monoclinic Sc6SiS5 (C2/m) was studied in DFT (r2SCAN), where its D(E) averaged from about 0.4 eV below to about 0.4 eV above EF equals 0.427 states/eV per atom.